First-principles data

- Bi3La3O11 (Pn-3): r2SCAN net moment 0.0 μB per atom
- Zn7CaO8 (P3m1): HSE06 net moment 0.0 μB per atom
- In3Zr2Sc3 (Immm): r2SCAN (remark: the magnetic order is undecided) net moment 0.0 μB per atom
- HoAgTe2 (P-421m): HSEsol (remark: 4f moments left out) net moment 0.0 μB per atom
- BeSiP2 (I-42d): r2SCAN+rVV10 net moment 0.0 μB per atom
- BeHgSe2 (I-42d): r2SCANh net moment 0.0 μB per atom
- UY6O12 (R-3): r2SCAN net moment 0.0 μB per atom
- Sn6PdBa2 (P-3m1): r2SCAN net moment 0.0 μB per atom
- GeSbTe3 (R3m): rev-vdW-DF2 net moment 0.0 μB per atom
- NiMnSc2O6 (P21/c): r2SCAN+U net moment 0.5 μB per atom
- IrCaSi3 (I4mm): r2SCAN net moment 0.0 μB per atom
- Hf4CaSr3O12 (Pm): HSE06 net moment 0.0 μB per atom